Calculated properties

Compound  Case  Theory  Shortest bond from adsorbate O to surface Ti [Å]
2,4-pentanedione (enol form) adsorbed on the bare (100) surface of TiN  non-dissociative adsorption, θ = 0.86 nm⁻²  vdW-DF2  1.99